Task: estimate the r2SCAN result for an O atom (bonded to 2 In, 1 Ga and 1 Zn; 2.46 Å from the defect) at an O vacancy holding one H (charge -1; as H on metal; the missing O was bonded to 3 In and 1 Ga; nearest metals Ga at 2.0 Å, Ga at 2.2 Å, In at 2.3 Å, In at 2.3 Å and In at 2.9 Å) in non-crystalline InGaZnO₄ (remark: not checked against measurements; a learned potential made the glass; metals trap two of the electrons, and in HSE06 such forms are almost never as stable as charge +1; includes a lasting rearrangement of the glass; without the cell's charged background, about 0.2 eV higher per unit of positive charge; with the core hole its sign may differ).
Answer: O 1s binding energy shift in the initial-state approximation, relative to the O mean in the pristine film 0.74 eV and O 1s binding energy shift without final-state effects, relative to the same atom in the absence of the defect 0.53 eV